Simulation summary

1. orthorhombic TiHfCr (space group Imma): PBEsol+DMFT largest lasting moment of a d shell in the paramagnet 0.643 μB, largest instantaneous moment of a d shell 2.134 μB, mass enhancement of the quasiparticles 1.308
2. tetragonal LiZn₂AlO₄ (space group I-42m): OFR2 hole mass (harmonic mean over directions) 0.986 m_e
3. La12In3Al (space group P4/mmm): hybrid DFT (HSE06) volume 32.7 Å³ per atom
4. SrPdFeAs2 (space group F222), +2.4% uniaxial strain along [001]: DFT (PBEsol) volume 19.4 Å³ per atom
5. BaZnInGa2 (space group Imm2): DFT (LDA) volume 22.3 Å³ per atom
6. TaW2SnS8 (space group P3m1): r²SCAN+D3(BJ) formation energy -0.80 eV per atom
7. monoclinic Fe₂Pt₃Pd₂ (space group C2/m), spin spiral, turn angle 120°: DFT (PBEsol) largest spin moment on one atom 2.872 μB, energy relative to the parallel start 170.9 meV per Fe atom, density of states within about 0.4 eV of the Fermi level 1.271 states/eV per atom
8. tetragonal ordered Mg₀.₅Cd₀.₅Zn₂Rh₄Ge (space group I4/mmm): optPBE-vdW volume 14.5 Å³ per atom